crystal, symmetry, system, theory, result
Ta6O, C2/c, -, r2SCAN meta-GGA, B0 227 GPa
cubic perovskite SrTcO3, -, "gap: own, wavelength: 365, period: 100, width: 30, height: 150", "Meep, on r2SCAN", 365 nm extinction ratio as a wire-grid polarizer 3.4 dB; WGP transmission T (λ = 365 nm) 83 %
Zr2NbO2N3, Cmc21, -, r2SCAN meta-GGA, magnetic moment per atom 0.00 μ_B/atom
ordered Ga0.75Al0.25Sb, P-43m, -, r2SCAN+rVV10, magnetic moment per atom 0.00 μ_B/atom